First-principles data

Crystal; Space group; System; Method; Remark; Formation energy [eV/atom]; experiment
ilmenite-type silver bismuthate; -; -; SevenNet-l3i5 (machine-learned potential); -; -0.6; -
WCr3O8; Pm; -; RPBE; doubtful: it includes the strain energy of another functional's geometry; -1.8; -
Ru2CoNiSi8; R3m; -; SevenNet-l3i5 (machine-learned potential); -; -0.4; -
ordered In0.25Ga0.75Sb; P-4m2; -; PET-MAD-S 1.6 (machine-learned potential); -; -0.2; -
BiPb2TaO6; Pmm2; -; PBE; -; -1.7; -
WP (tungsten phosphide); P63mc; -; PBEsol; -; 0.1; -
Pb2MnHgO4; P4/mmm; -; vdW-DF-C09; doubtful: it includes the strain energy of another functional's geometry; -1.2; -
ZrCo3B2; R-3m; -; PBE; -; -0.6; -
TaVO5; I4mm; -; r2SCAN; doubtful: it includes the strain energy of another functional's geometry; -2.6; -
PtCu2O4; I41/a; -; LDA; -; -0.8; -
InGaAlP3; P3m1; -; PET-MAD-S 1.6 (machine-learned potential); -; -0.5; -
WVS2Te2; P3m1; -; LDA; doubtful: it includes the strain energy of another functional's geometry; -0.6; -
NaS (sodium disulfide); P63/mmc; -; WC; -; -0.3; Na2S2 (P-62m): formation enthalpy = -94.9 kcal/mol (298 K)
TiNbB2; P4/mmm; -; PET-MAD-S 1.6 (machine-learned potential); -; -0.5; -
ZnB4Sn; Pmmm; -; rev-vdW-DF2; -; 0.5; -
AgYSTe; R3m; -; SevenNet-l3i5 (machine-learned potential); -; -1.1; -
MoCoNiSi6; I4mm; -; SevenNet-l3i5 (machine-learned potential); -; -0.4; -
SrPbTi2O6; Fm-3m; -; PW91; -; -3.0; -
VSi; Pnma; -; PBE; -; -0.4; -
LuTaPtZn; P4mm; -; PBEsol; -; -0.4; -
Na2Li2OI2; I4/mmm; -; PBEsol+D3; -; -1.6; -
Mg2Zn2S3Se; Pm; -; PBE; -; -1.0; -
ErHf; P-6m2; -; r2SCAN+D3(BJ); doubtful: it includes the strain energy of another functional's geometry; 0.3; -
SnSeTe; -; nanosheet; PBE; -; -0.2; -
Lu3Ni11B4; P6/mmm; -; PBE; -; -0.5; -
La2CF; R-3m; -; PBEsol; -; -1.5; -
51R-silicon carbide; R3m; -; PET-OMAD-S (machine-learned potential); -; -0.3; SiC (β, cubic, F-43m): formation enthalpy = -65 kJ/mol, or -0.337 eV/atom (298 K)
Ag3PS3; R3c; -; r2SCAN; -; -0.2; -
LiMgAs; Pnma; -; PBEsol; -; -0.7; -
Pt2Ge; P63/mmc; -; TPSS; doubtful: it includes the strain energy of another functional's geometry; -0.2; -
TiSi3C4; R3m; -; PET-OMAD-S+D3(BJ) (machine-learned potential); -; -0.2; -
BaGa2Al2; C2/m; -; PBE; -; -0.4; -